Simulation summary

An O atom (in CH3AlClO3; bonded to H and O; accepting an H bond from O, donating an H bond to Cl) of the adsorbed product of the step O-AlMeCl* + O3 → O-AlCl(CH2-OOOH)* (earlier: AlMe2Cl monomer binds at O-H and loses Me as CH4) on hydroxylated α-Al2O3(0001) surface with 15.3 bridging OH groups per nm² (adsorption density 0.73 nm⁻²) was studied in PBEsol ΔSCF on r²SCAN+rVV10 geometries (remark: not checked against measurements; the product may have lower forms; less sure, as electrons probably drifted into a level that the hole pulls down), where its core-level O 1s binding-energy shift (relative to O bonded to O in gaseous O3) equals -4.65 eV.

Within r²SCAN ΔSCF on r²SCAN+rVV10 geometries, a surface O atom (bonded to 5 La; 3.3 Å below the adsorbate-free surface's top heavy atom) beside the adsorbed product of the step O-AlCl2* + H2O → O-AlCl(OH)* + HCl (earlier: AlCl3 monomer binds at O-H and loses Cl as HCl) on hydroxylated hexagonal La2O3(0001) (10.0 OH/nm²) (adsorption density 0.83 nm⁻²) (remark: its lab check passed, but had no case like this; one of several forms of this termination; the surface is metastable, as it has a lower form; the substrate's O line converged slowly; the product may have lower forms; a little less sure, as it converged slowly) is found to have a core-level O 1s binding-energy shift (relative to the substrate's own line) of -0.46 eV and a final-state (screening) part of the O 1s shift (relative to the substrate's own line) of -0.16 eV.

Within LAK ΔSCF on r²SCAN geometries, an O atom (neighbours Ga at 1.88 Å (which has 4 O), Ga at 1.93 Å (4 O), In at 2.31 Å (6 O); 2.22 Å from the defect) at an O vacancy (charge +2; the missing O was bonded to 1 Ga and 2 Zn; nearest metals Ga at 2.2 Å, Zn at 2.4 Å, Zn at 2.6 Å, Ga at 3.2 Å and Ga at 3.5 Å) in amorphous In-Ga-Zn-O (In:Ga:Zn = 1:4:1) (remark: not checked against measurements; a learned potential made the glass; includes a lasting rearrangement of the glass; without the cell's charged background, about 0.2 eV higher per unit of positive charge) is found to have a core-level O 1s binding-energy shift (relative to its element's mean in the defect-free film) of 0.05 eV.

Within r²SCAN ΔSCF on HSE06+D3(BJ) geometries, an O atom (bonded to 1 H at 0.96 Å and 3 Hf at 2.22 to 2.33 Å; bonded to the added H; 6.0 Å into the amorphous HfO2 from the interface) at interstitial H (charge +1; 5.8 Å into the amorphous HfO2 from the interface) in a stack of a-HfO2-coated WS2 monolayer (remark: atoms' shifts narrowly missed their lab check; one small model of the interface) is found to have a core-level O 1s binding-energy shift (relative to the mean line inside the amorphous HfO2 without the defect) of 1.92 eV.